Calculated properties

Task: estimate the LDA result for the (110) surface of AgAlO2 (I-42d) (5.2 Å film).
Answer: ionization potential (IP) 6.0 eV

Q: What does HSEsol give for the (010) surface of Zn3S2Te (Imm2) (11.9 Å film)?
A: The ionization potential (IP) is 5.6 eV.

Q: What does HSEsol give for a freestanding sheet of monoclinic BiInSb$_{2}$Se$_{6}$ (Cm, no. 8) (layer count 2) (remark: doubtful)?
A: The ionization potential (IP) is 5.6 eV.

Task: estimate the HSE06 result for the (1 1 0) face of cubic Cs$_{2}$RbFeF$_{6}$ (Fm$\bar{3}$m, no. 225) (t$_{film}$ = 13.0 Å).
Answer: ionization potential (IP) 7.3 eV

Task: estimate the PBEsol result for the (11-20) surface of CsTlZn2Sb2 (P-3m1) (11.3 Å film).
Answer: ionization potential (IP) 3.5 eV

Task: estimate the HISS result for the (11-20) surface of LiBeAs (P63mc) (7.7 Å film).
Answer: ionization potential (IP) 4.5 eV

Q: What does r²SCAN give for the (1 0 0) face of orthorhombic La$_{5}$P$_{4}$As (Immm, no. 71) (t$_{film}$ = 8.5 Å)?
A: The ionization potential (IP) is 3.5 eV.

Q: What does HSE06 give for the (1 0 0) face of tetragonal In$_{3}$NSb$_{2}$ (I$\bar{4}$m2, no. 119) (t$_{film}$ = 6.3 Å)?
A: The ionization potential (IP) is 4.6 eV.